Computed values

compound, symmetry, case, theory, remark, vacuum work function [eV]
CoAgAl2, Fm-3m, "(110) surface, 4.2 Å film", TASK, -, 3.99
V3Cu, Cmmm, "(010) surface, 5.8 Å film", r2SCAN meta-GGA, -, 4.51
NbMoSe4, -, "neutral niobium-site vacancy (V_Nb) in a sheet, supercell size: 36 atoms", r2SCAN+D3(BJ)-ATM, -, 5.39
FeCoPtNi, R3m, "(11-20) surface, 7.8 Å film", HSE06 hybrid DFT, "doubtful: the k-mesh, or the interpolation on it, may be too coarse", 4.48
ZrTeS4, -, "antimony incorporated on the tellurium sublattice (Sb_Te) in a sheet, substituted fraction x = 1/6", WC, -, 6.00
tetragonal Sc4PtIn3(110) slab, No. 123, d_slab = 4.6 Å, HSE06 hybrid DFT, -, 3.60
orthorhombic Ti7Rh(010) slab, No. 71, d_slab = 11.2 Å, DFT (PBEsol), -, 4.41
hexagonal Ir3Rh(0001) slab, No. 194, d_slab = 4.4 Å, r2SCAN+rVV10, -, 5.44
tetragonal LaRuIrB2(100) slab, No. 119, d_slab = 5.9 Å, SG4, -, 4.15
inverse Heusler Mn2CoGe, F-43m, "(110) surface, 4.0 Å film", DFT (PBEsol), -, 4.33
trigonal PdNiIn2Bi(11-20) slab, No. 156, d_slab = 4.5 Å, r2SCAN meta-GGA, -, 4.28
orthorhombic BaAuGa2(001) slab, No. 63, d_slab = 14.4 Å, DFT (PBEsol), -, 3.31
rhombohedral Co2Pt2Ni3(11-20) slab, No. 160, d_slab = 5.2 Å, r2SCAN meta-GGA, -, 4.65
Ag2Zn8Ga, C2/m, "(001) surface, 6.3 Å film", HSE06 hybrid DFT, "doubtful: the k-mesh, or the interpolation on it, may be too coarse", 4.27
tetragonal Sc2Sb(101) slab, No. 129, d_slab = 14.7 Å, HISS+SOC, -, 2.73
YRh4Ge2, P42/mnm, "(001) surface, 9.6 Å film", r2SCAN meta-GGA, -, 4.38
rhombohedral In2Ga2PSb3(11-20) slab, No. 166, d_slab = 4.0 Å, DFT (PBEsol), -, 4.60
YCo2Ga2, I4/mmm, "(100) surface, 4.0 Å film", r2SCAN meta-GGA, doubtful, 4.01
hexagonal Ti2Ta(10-11) slab, No. 191, d_slab = 4.5 Å, r2SCAN+SOC, doubtful: a label or description may not fit the structure that was computed, 4.43
BaCuSe2, -, "(001) film, ≈9-Å-thick layer, indices in the ordered crystal's lattice basis", DFT (PBEsol), -, 4.86
Ta3WMn2, -, "(101) film, approximately 12 Å thick, {310} in cubic notation", r2SCAN meta-GGA, doubtful, 4.04
rhombohedral Y2BiTe(11-20) slab, No. 166, d_slab = 4.4 Å, AM05, -, 3.07
tetragonal TiWN(110) slab, No. 109, d_slab = 7.4 Å, r2SCAN meta-GGA, -, 3.56
hexagonal Ti2ZnAl3(10-10) slab, No. 194, d_slab = 8.9 Å, BEEF-vdW, -, 4.33